aqueous W-O scission with HF as the etching species (WO2(OH)-OWO2OH cluster for WO3), 1 M etchant, 2 more waters treated explicitly, bond from the metal to the incoming group forms first; PBE0-D3(BJ)/SMD//B3LYP-D4 (remark: this method missed its lab check; no saddle was found, so a constrained structure stands in for it; includes the metal's uptake of water; the metal may hold too few waters; forms with a further bridge, which can be much lower, were left out); Gibbs energy ΔG of the W–O bond-breaking transition state TS3 at 25 °C referenced to infinitely separated reactants 15.1 kJ mol⁻¹
NbAl3 [I4/mmm], dissolved Mo, rich limits set by the pure elements or spontaneous vacancies, ignoring other compounds; RPBE on r2SCAN geometries (remark: the same calculation in r2SCAN missed its lab check; this route is in doubt); activation energy for Al-vacancy-mediated diffusion at equilibrium under Nb-rich conditions, referenced to the most stable site 3.08 eV; Al-rich equilibrium activation enthalpy of diffusion via V_Al, with its most stable site as the zero of energy 5.87 eV
amorphous In-Ga-Zn oxide (In:Ga:Zn = 2:1:3), O atom (bonded to 1 In and 3 Zn; to 1 In and 2 Zn without the defect; 2.99 Å from the defect) at an O vacancy holding two H (charge +2; as one H on metal and a hydroxyl; the missing O was bonded to 1 Ga and 3 Zn; nearest metals Zn at 1.9 Å, Zn at 2.0 Å, Zn at 2.3 Å, Ga at 3.1 Å and Zn at 3.4 Å); r²SCAN (remark: such values missed their lab check; a learned potential made the glass); NQCC C_Q for ¹⁷O 3.69 MHz; quadrupolar asymmetry parameter η_Q 0.49
gallium nitride (GaN), B–Cd defect pair (B_Ga–Cd_Ga), charge 0, spin 1/2, about C1 symmetry, nucleus: Ga with 4 N at 1.93 to 2.00 Å, 4.39 Å from the atom with the most spin; HSE (remark: the isotropic part lacks core polarization); ⁶⁹Ga isotropic hyperfine coupling 5.95 MHz; ⁶⁹Ga anisotropic hyperfine parameter b (A∥ = a + 2b) 6.98 MHz
α-quartz SiO2(10-10) with 7.6 vicinal silanols per nm², etch step (*O)3SiF + HF(g) + NH3(g) → (*O)2SiF2 + *OH + NH3(g) (HF breaking the Si-O back bond, with NH3 as the proton's relay), 1.31 nm² cell; RPBE//r2SCAN+rVV10 (remark: r2SCAN+rVV10 missed its lab check on barriers; a better way to the gas may need less; a higher saddle may lie on the way; a proton is already shared or passed in the adsorbed state; the reference surface relaxed to a lower form); overall reaction barrier, taken as the greatest climb from any state to a later one on the energy profile including desorption 2.18 eV
adsorbate-free Ge(100) with buckled Ge-Ge dimers in a p(2×2) arrangement, C atom (in C4H10Ga; bonded to 2 H, C and Ga; one of 2 alike) of reacted GaEt3 (split into C4H10Ga (on Ge) and C2H5 (on Ge)), adsorbed at an areal density of 0.78/nm²; PBEsol ΔSCF on r2SCAN+rVV10 geometries (remark: not checked against measurements; other products may be lower); ΔBE(C 1s) relative to C bonded to 2 H, C and Ga in gaseous GaEt3 -1.39 eV
monoclinic HfO2 [P21/c], Al on Hf's site next to a vacancy of O, on the O site with 3 Hf neighbours at a mean 2.08 Å, net spin 1 μB at charge 0 and 0 μB at charge -1, in a metastable form at charge -1; HSE (remark: the host also self-traps holes; such energies were too low in their lab check); vertical emission energy for radiative capture of a hole by the defect in charge state -1 3.75 eV
otherwise clean GaAs(110) surface, reaction SH* → S* + H* (decomposition of an adsorbed fragment; the group's H moves to a surface As atom that is bonded to its site) at two bonded surface atoms (Ga-SH and As-H), A = 1.35 nm² per surface cell; r2SCAN+rVV10; d_H-As (new bond, final state) 1.51 angstrom
outward diffusion of O at the TiN(100) surface, least strongly bound atom of the O adlayer (5.6 nm⁻², 4 per cell), from its lowest-energy site within 2.15 Å below the surface to its lowest-energy adsorption site, other adatoms remaining on the surface; r2SCAN+rVV10 + harmonic transition-state theory on rescaled rev-vdW-DF2 geometries and vibrations (remark: not checked against measurements; a host atom moved far off its site; a lower route may have been missed); base-10 logarithm of the rate constant in s⁻¹ at 200 °C 9.0; base-10 logarithm of the rate constant in s⁻¹ at 300 °C 9.6; base-10 logarithm of the rate constant in s⁻¹ at 400 °C 10.1
6L WSe2 with AbA/CaC/BcB/CaC/AbA/BcB stacking, registry given bottom first, anions in caps; rev-vdW-DF2 with spin-orbit coupling (remark: not checked against measurements); wavefunction weight on layer 6 from the bottom at the valence band edge E_v 99 %; conduction band edge E_c at 0.56 of the Γ–K distance from the zone center, relative to the vacuum level on the upper side -4.251 eV; proportion of the conduction-band-edge state localised in layer 1 from the bottom 5 %; proportion of the conduction-band-edge state localised in layer 2 from the bottom 21 %; proportion of the conduction-band-edge state localised in layer 3 from the bottom 40 %; proportion of the conduction-band-edge state localised in layer 4 from the bottom 24 %
reaction Ru(dmbd)(CO)3* → Ru(dmbd)(CO)2* + CO* on Ru(10-15) precovered with 5.9 O per nm², 1.69 nm² cell, dmbd: 2,3-dimethylbutadiene; RPBE//rev-vdW-DF2 (remark: the search may have missed a lower arrangement of the layer; the clean surface was searched harder than the layer; it binds differently on the clean surface); transition-state destabilisation relative to the clean surface, both energies referenced to the gas (positive = less stable) 1.51 eV
trigonal ditantalum nitride (Ta2N) [P-31m], Ir-on-Ta substitution; r²SCAN (remark: not checked against measurements); solution energy of Ir relative to bulk Ir and bulk Ta 2.67 eV
uncovered (111) face of rhodium, band of the in-plane vibration of H bonded to three Rh (the higher in wavenumber of 2 such; one mode per cell) at the reacting site before the step F* + H* → HF (earlier: HF dissociates at a bond to H), in-plane cell area of 1.0 nm²; rev-vdW-DF2 (remark: such values missed their lab check in r2SCAN+rVV10); vibrational frequency in the harmonic approximation 761 cm⁻¹
Mo(110)/w-Al0.67Sc0.33N(0001)/Mo(110) capacitor in short circuit, 8 cation planes thick, ordered alloy with zigzag chains of the rarer cation, bcc Mo strained to fit the film, abrupt single-domain model, with 1 N removed and 1 O added for each outermost cation at its top interface, polarized away from the top interface; r2SCAN+rVV10 (remark: not checked against measurements); change in electron barrier height at the top interface relative to the stoichiometric interface -0.08 eV
first transition state in the aqueous oxidation of the Si-C bond of Si(OH)F2-CH3 (a cluster model of a low-k organosilicate) by H2SO5, 3 further explicit waters, etchant at 1 mol/L, its parts already together, multistep oxidation; at this point: Si-O forms and 2 H transfers; B3LYP-D4/C-PCM; Si–C distance to the leaving group 1.841 angstrom; imaginary frequency (absolute value) 196 cm⁻¹; bond-forming Si–O distance 2.116 angstrom; ∠(forming bond, bond to LG) 85 °
hydroxylated wurtzite ZnO(0001), with 5.6 bridging OH per nm², surface Zn atom (bonded to 3 O, and to O of the adsorbate; 1.4 Å below the adsorbate-free surface's top heavy atom; one of 2 alike) beside intact adsorbed Mo(CO)6, coverage 0.92 per nm²; PBEsol ΔSCF on r2SCAN+rVV10 geometries (remark: its lab check passed, but had no case like this; the slab has an unscreened polarization field; the slab's own field lowers the top's lines by roughly 0.2 eV against the substrate's; a bond of the surface opens); Zn 2p3/2 relative binding energy (substrate line set to zero) 0.19 eV
gas-phase ion-pair formation e⁻ + Zr(NMe2)3(O2CH) → Zr(NMe2)2(O2CH)⁺ + NMe2⁻ + e⁻; ωB97M-V//ωB97X-D3(BJ) (remark: not checked against measurements); thermodynamic threshold energy at 0 K 8.50 eV
reaction HfH(cyclo[CCHCHCHCH])Cl* → HfHCl* + cyclo[CCHCHCHCH]* on Hf/N-terminated HfN(100); harmonic transition-state theory on r2SCAN+rVV10//rev-vdW-DF2 (remark: the same calculation in rev-vdW-DF2 missed its lab check on barriers; DFT didn't follow the whole path); log10 k_f(200 °C) in s⁻¹ -8.5; log10 k_f(300 °C) in s⁻¹ -4.7; log10 k_f(400 °C) in s⁻¹ -2.1; log10 of the reverse reaction rate per site in s⁻¹ at unit coverages and 300 °C 7.5
baddeleyite (zirconium dioxide), Cl–Ta defect pair (Cl_O–Ta_Zr), charge -1, spin 1/2, on the O site with 3 Zr at a mean 2.09 Å, about C1 symmetry, nucleus: Zr with 6 O at 2.03 to 2.26 Å and 1 Cl at 2.60 Å, 3.64 Å from the atom with the most spin; PBEsol on HSE06 geometries (remark: this charge is never the stable one); net spin within the atom's Voronoi cell 0.004 electrons
the first transition state in the aqueous cleavage of the In-O bond of In(OH)2(H2O)-OIn(OH)2(H2O) (a cluster model of In2O3) by HF with H3O⁺, 3 further explicit waters, etchant at 1 mol/L, its parts already together, a path on which the metal first binds the new group; at this point: In-F forms; ωB97M-V/SMD//B3LYP-D4; Wiberg bond index of the forming In–F bond 0.14
reaction of [Hf(OH)4(H2O)2] with C7H6O3 in water to give [Hf(C7H4O3)(OH)2(H2O)3] and H2O, ligand, in any protonation state: salicylate; LC-ωPBE-D3(BJ)/SMD//B3LYP-D4 with no outer waters (remark: not checked against measurements, and ωB97M-V/SMD's mean absolute error on binding constants is 9.3 log units); log10 equilibrium constant (25 °C) 4.7
aluminum nitride (AlN), Zr–N defect pair (Zr_Al–N_i), charge 0, atom: Zr with 6 N at 2.05 to 2.83 Å, part of the defect; r2SCAN ΔSCF (remark: such values missed their lab check, which had only other elements); Zr 3d core-level binding energy shift relative to substitutional Zr on the Al site in charge state +1 -1.18 eV; initial-state contribution to the Zr 3d core-level shift relative to substitutional Zr on the Al site in charge state +1 -1.12 eV; final-state contribution to the Zr 3d core-level shift relative to Zr on the Al site in charge state +1 -0.06 eV
InGaZnO4 with an amorphous structure, Ga atom (with a share of the trapped electrons; neighbours O at 1.86, 1.91 and 1.95 Å; nearest metal Ga at 2.54 Å; 1.65 Å from the defect) at an O vacancy holding one H (charge -1; as H on metal; the missing O was bonded to 1 In and 2 Ga; nearest metals Ga at 1.7 Å, Ga at 1.8 Å, In at 2.4 Å, Zn at 2.8 Å and Zn at 3.2 Å); HSE06 ΔSCF on r2SCAN geometries (remark: not checked against measurements; a learned potential made the glass; metals trap two of the electrons, and in HSE06 such forms are almost never as stable as charge +1; without the cell's charged background, about 0.2 eV higher per unit of positive charge); Ga 2p BE shift vs. mean Ga BE of the defect-free film -0.75 eV
P vacancy near the pseudomorphic In0.5Ga0.5As/InP(001) interface, InP side of interface 1, depth 2.3 Å, 4 In first neighbours; HSE (remark: one site in one model; one charge is only metastable; this method missed its lab check); energy of the +1/0 transition level relative to the valence-band edge of In0.5Ga0.5As 0.67 eV; CTL (+1/0) depth below the In0.5Ga0.5As CBM -0.15 eV; energy of the +1/0 transition level relative to the valence-band edge of InP 1.13 eV; CTL (+1/0) depth below the InP CBM 0.19 eV; energy of the +1/-1 transition level relative to the valence-band edge of In0.5Ga0.5As 0.59 eV; CTL (+1/-1) depth below the In0.5Ga0.5As CBM -0.07 eV